Q: What does r2SCAN+U+rVV10 give for ZnMoF6 (C2/m)?
A: The distance between the nearest molybdenum and fluorine atoms is 1.94 Å and the distance between the nearest zinc and fluorine atoms is 2.01 Å.